Simulation summary

Within rev-vdW-DF2, monoclinic Sn5Pb3Se8 in #8 is found to have a mean Sn–neighbor distance (3 nearest neighbors) of 2.810 angstrom and a mean Pb–neighbor distance (3 nearest neighbors) of 2.942 angstrom. Ba3MgAg2 in P4/mmm was studied in r²SCAN, where its heat of formation equals -0.2 eV per atom. Within vdW-DF2, the (110) facet of tetragonal Ti4FeRh in #123 (d_slab = 6.4 Å) (remark: doubtful: it includes the strain energy of another functional's geometry) is found to have a surface energy γ of 1.8 J/m². Within r²SCAN, cubic Pd6Zn2B in #225 is found to have a DOS near E_F (about ±0.2 eV) of 0.379 states/eV per atom.